According to r²SCAN+rVV10, RbPdF6 (11-20) (R-3m, no. 166) (7.7 Å film) has an E_surf of 0.20 J/m2.

At the GGA-PBEsol level, HgGa4As4S (11-20) (R3m, no. 160) (8.0 Å film) shows an E_surf of 0.56 J/m2.